First-principles data

Q: What does r2SCAN+rVV10 give for a surface Ru atom (bonded to 6 Al and 4 Ru, and to Cl of the adsorbate; level with the adsorbate-free surface's top heavy atom; one of 3 alike) beside reacted WOCl4 (split into Cl3OW (on Al and Ru) and Cl (on Al and Ru)) on clean RuAl(110) surface (adsorption density 1.00 nm⁻²) (remark: other products may be lower)?
A: The shortest bond length Ru-Al is 2.48 Å, the longest bond length Ru-Al is 2.63 Å, the shortest bond length Ru-Ru is 2.88 Å, the longest bond length Ru-Ru is 3.08 Å and the bond length Ru-Cl (to the adsorbate) is 2.47 Å.